First-principles data

When monoclinic TaAs2(20-1) deposited on hexagonal Sc2O2S(0001) is calculated with r²SCAN+rVV10 (remark: this method failed a lab check: work of separation), the W_sep is 0.56 J m⁻².
When Os(0001) deposited on BaO-terminated BaSnO3(001) is calculated with r²SCAN+rVV10 with HSE06 band edges (remark: the interface didn't stay intact), the Schottky barrier to the conduction band is -0.30 eV.
When Pnma La2TiO5(001) on F-43m ZnTe(110) is calculated with r²SCAN+rVV10 with HSE06 band edges, the valence-band edge of La2TiO5 above that of ZnTe is -2.11 eV and the conduction-band edge of La2TiO5 above that of ZnTe is 0.95 eV.
When tetragonal WSi2(110) deposited on trigonal Pr2O3(0001) is calculated with r²SCAN+rVV10, the shortest interatomic distance across the interface is 1.77 Å and the potential step due to the interface dipole is 1.61 eV.
When Yb deposited on O-terminated diamond(110) is calculated with r²SCAN with HSE06 band edges (remark: this method failed its lab check), the Schottky barrier to the conduction band is 3.62 eV and the Schottky barrier to the valence band is 1.68 eV.
When Pnma SrCaGe(001) on Pn-3m SiC2N4(111) is calculated with r²SCAN+rVV10 with HSE06 band edges, the valence-band edge of SrCaGe above that of SiC2N4 is 4.12 eV and the conduction-band edge of SrCaGe above that of SiC2N4 is -0.59 eV.
We ran r²SCAN with HSE06 band edges on YPt3 on 3C-SiC(110) (remark: this method failed its lab check) and found that its Schottky barrier to the conduction band is 0.54 eV and its Schottky barrier to the valence band is 1.69 eV.
We ran r²SCAN with HSE06 band edges on YAu deposited on BAs(110) (remark: this method failed its lab check) and found that its Schottky barrier to the conduction band is 1.44 eV and its Schottky barrier to the valence band is 0.32 eV.
We ran r²SCAN+rVV10 on Sb(0001) deposited on Mg2SiO4(100) and found that its interfacial distance is 2.55 Å.
We ran r2SCAN on a film of largely disordered HfPb on HfO2 (remark: a learned potential made the glass) and found that its vacuum WF of the gate electrode with the dielectric removed is 3.784 eV and its unrelaxed work of separation is 2.345 J m⁻².
We ran r²SCAN+rVV10 on I41/amd Sn(100) on P-3m1 Sb2Te(0001) and found that its W_sep is 0.50 J m⁻², its shortest interatomic distance across the interface is 3.12 Å and its contact potential difference (CPD) is -0.13 eV.
We ran r²SCAN with HSE06 band edges on PdCu3 deposited on BeTe(001) (remark: this method failed its lab check) and found that its Schottky barrier to the conduction band is 2.14 eV and its Schottky barrier to the valence band is 0.27 eV.
We ran r2SCAN on a film of Pt3Ir on ZrO2 (remark: a learned potential made the glass; this method failed a lab check: effective work function on HfO₂) and found that its EWF is 5.047 eV.
When monolayer MoTe2 on VS2 is calculated with r²SCAN+rVV10 with HSE06 band edges (remark: this method failed a lab check: a barrier's change between two contacts, against spectra), the Schottky barrier to the conduction band is 1.312 eV and the Schottky barrier to the valence band is 0.064 eV.
We ran r²SCAN+rVV10 with HSE06 band edges on the cubic SiC2N4(100)/tetragonal InGaSb2(100) [zincblende (110)] heterojunction and found that its valence-band edge of SiC2N4 above that of InGaSb2 is -2.34 eV and its conduction-band edge of SiC2N4 above that of InGaSb2 is 3.11 eV.
We ran r²SCAN+rVV10 with HSE06 band edges on PbI2 on WSeTe (remark: this method failed a lab check: barrier for holes) and found that its valence-band edge of WSeTe above that of PbI2 is 2.128 eV.
When the tetragonal CdGeAs2(110)/tetragonal AgInS2(110) heterojunction is calculated with r²SCAN+rVV10 with dielectric-dependent hybrid r²SCAN band edges (remark: not checked against measurements), the valence-band edge of CdGeAs2 above that of AgInS2 is 1.02 eV and the conduction-band edge of CdGeAs2 above that of AgInS2 is -0.28 eV.
When cubic Bi12GeO20(100) deposited on rhombohedral TeO3(01-12) is calculated with r²SCAN+rVV10, the W_sep is 1.54 J m⁻², the shortest interatomic distance across the interface is 1.84 Å and the potential step due to the interface dipole is -3.05 eV.
When the rhombohedral ScBO3(10-14)/tetragonal HfGeO4(001) heterojunction is calculated with r²SCAN+rVV10 with HSE06 band edges, the valence-band edge of ScBO3 above that of HfGeO4 is 0.31 eV and the conduction-band edge of ScBO3 above that of HfGeO4 is 0.39 eV.
When the rhombohedral GeTe(11-20)/orthorhombic BaBr2(100) heterojunction is calculated with r²SCAN+rVV10 with HSE06 band edges, the valence-band edge of GeTe above that of BaBr2 is 3.19 eV and the conduction-band edge of GeTe above that of BaBr2 is -1.30 eV.
We ran r²SCAN with HSE06 band edges on a film of Tl3Ta on SiO2 (remark: a learned potential made the glass; doubtful) and found that its Schottky barrier to the valence band is 5.30 eV.
When the cubic Sr3BiN(100)/tetragonal AgTcO4(001) heterojunction is calculated with r²SCAN+rVV10 with HSE06 band edges, the valence-band edge of Sr3BiN above that of AgTcO4 is 2.38 eV and the conduction-band edge of Sr3BiN above that of AgTcO4 is 0.59 eV.
When tetragonal Ba2OTe(001) deposited on tetragonal Cu2ZnSiTe4(110) is calculated with r²SCAN+rVV10, the W_sep is 0.49 J m⁻², the shortest interatomic distance across the interface is 2.54 Å and the potential step due to the interface dipole is -1.37 eV.
When I4/mmm TiGa3(112) on Pbcn BiVO4(010) is calculated with r²SCAN+rVV10 (remark: this method failed a lab check: work of separation), the W_sep is 1.27 J m⁻².